Simulation summary

Formula, Symmetry, Case, Theory, Remark, Surface formation energy [J m⁻²]
Sr2CaAu, Pnma, "(010) surface, 15.5 Å film", HSE06, doubtful: it includes the strain energy of another functional's geometry, 0.43
orthorhombic antiperovskite Ba3SiO(001), -, d_slab = 3.7 Å, SG4, doubtful: it includes the strain energy of another functional's geometry, 0.54
B1 Mo1 Ta1(001), "Cmcm, #63", d_slab = 4.7 Å, HSE06, doubtful: it includes the strain energy of another functional's geometry, 3.78
AlB2-type MgB2(10-11), -, d_slab = 12.7 Å, HSEsol, doubtful: it includes the strain energy of another functional's geometry, 2.00
Ba5 Mg1 Sr4(110), "P4/mmm, #123", d_slab = 9.2 Å, r2SCAN, -, 0.35
Ag2 Al1 Ba1(10-10), "P63/mmc, #194", d_slab = 11.9 Å, PBEsol, -, 0.96
Cu4Zn3Al2, P-3m1, "(10-10) surface, 14.3 Å film", HSE06, doubtful: it includes the strain energy of another functional's geometry, 1.32
Cd5 Hg1 Te6(100), "C2, #5", d_slab = 6.9 Å, Stillinger-Weber (force field), -, 0.59
Ni2 Sb1 Sn1(11-20), "P-6m2, #187", d_slab = 7.8 Å, HSE06, doubtful: it includes the strain energy of another functional's geometry, 1.33
RhPdZnGa, F-43m, "(110) surface, 8.5 Å film", HSE06, doubtful: it includes the strain energy of another functional's geometry, 1.36
Ca4Ir, I41/amd, "(001) surface, 8.1 Å film", HSE06, doubtful: it includes the strain energy of another functional's geometry, 0.51
Ti3TaW4, Cmm2, "(100) surface, 7.9 Å film", HISS, doubtful: it includes the strain energy of another functional's geometry, 3.11
Rb4GaI5, I4, "(100) surface, 16.9 Å film", PET-OMat-S (machine-learned potential), -, 0.08
As2 Li4 Sr1(11-20), "R-3m, #166", d_slab = 4.4 Å, mBEEF, doubtful: it includes the strain energy of another functional's geometry, 0.64
Mo1 W6(001), "I4/mmm, #139", d_slab = 11.0 Å, WC, doubtful: it includes the strain energy of another functional's geometry, 4.44
Mg13 Mn1(110), "C2/m, #12", d_slab = 14.2 Å, PET-OMat-S (machine-learned potential), not the ground state, 0.60